First-principles data

Calculations on the reaction HfCp(NMe2)3 → C11H22HfN3* + H* (by C-H scission; HfCp(NMe2)3 = (cyclopentadienyl)tris(dimethylamido)hafnium) at a full inhibitor layer of thiophene (bound by thiophene → C4H3S* + ½ H2; 4.7 per nm²), less one molecule per cell, on Cu (111), bare (1.48 nm² cell) with optB88-vdW//r2SCAN+rVV10 (remark: not checked against measurements; a product has no bond to the surface, and might desorb) yield a reaction energy from the separated reactants to the adsorbed products of -0.12 eV. With r2SCAN+rVV10, we obtain for (tert-butylimido)tris(dimethylamido)tantalum adsorbed on a full inhibitor layer of (dimethylamino)trimethylsilane (bound by SiMe3(NMe2) → SiC5H14N* + ½ H2; 1.9 per nm²) on bare Ru(0001) (1.57 nm² cell) a nearest-neighbour distance from the molecule's Ta to inhibitor H of 3.30 Å. With transition-state theory on r2SCAN+rVV10, we obtain for the reaction [C5H7O2]* + HfCpCl3 → Cl* + [C5H7O2]Hf(C5H5)Cl2* (HfCpCl3 = trichloro(cyclopentadienyl)hafnium) at a full inhibitor layer of acetylacetone (enol) (bound by Hacac + OH* → C5H7O2* + H2O; 3.3 per nm²), less one molecule per cell, on amorphous HfO2 with 6.7 OH per 100 Å² of surface (1.19 nm² cell, gas at 10 Pa) (remark: not checked against measurements; a higher saddle may lie on the way; an unconfirmed saddle; one patch of a glass that a learned potential made; with estimated vibrations) a log10 A (s⁻¹), reaction from the adsorbed state, 250 °C of 12.0 and a log10 of the rate constant from the adsorbed state in s⁻¹ at 250 °C of 2.8. With rev-vdW-DF2//r2SCAN+rVV10, we obtain for the reaction O-[C4H12NSi]* + Mo(NMe2)4 → O-Mo(NMe2)3* + [C4H12NSi]NMe2 (Mo(NMe2)4 = tetrakis(dimethylamido)molybdenum) at a full inhibitor layer of bis(dimethylamino)dimethylsilane (bound by SiMe2(NMe2)2 + H* → SiC4H12N* + C2H7N; 2.1 per nm²), less one molecule per cell, on amorphous SiO2 with 4.1 OH per 100 Å² of surface (1.45 nm² cell) (remark: not checked against measurements; one patch of a glass that a learned potential made; the reference layer relaxed to a lower form; the slab has a lower form) a reaction energy from the separated reactants to the adsorbed products of 0.31 eV and an overall reaction energy, separated reactants to separated products of 0.86 eV. With transition-state theory on r2SCAN+rVV10, we obtain for the reaction Mo(cht)(CO)3 → C10H7MoO3* + H* (by C-H scission; Mo(cht)(CO)3 = tricarbonyl(cycloheptatriene)molybdenum) at a full inhibitor layer of 3-hexyne (bound by hexyne → C6H9* + ½ H2; 3.4 per nm²), less one molecule per cell, on W (110), bare (1.48 nm² cell, gas at 10 Pa) (remark: not checked against measurements; from a constrained structure, not a true saddle; no path to this product was searched; other bonds change too; the top may be a constrained point on the way into the layer; with estimated vibrations) a log10 of the net rate per site in s⁻¹ at 150 °C, ignoring competing reactions of -6.1, a log10 of the net rate per site in s⁻¹ at 250 °C, ignoring competing reactions of -5.8 and a log10 of the net rate per site in s⁻¹ at 350 °C, ignoring competing reactions of -5.5. With r2SCAN+rVV10, we obtain for TiN(111), with a full layer of O in the places of the next N, and H on one O in three (1.62 nm² cell) a work function Φ of 3.53 eV.